Calculated properties

Compound	Space group	System	Functional	Average DOS within approximately ±0.4 eV of the Fermi level [states/eV per atom]
NbGeSb	P4/nmm	Bi substituting for Sb, 1 in 8	DFT (PBEsol)	0.275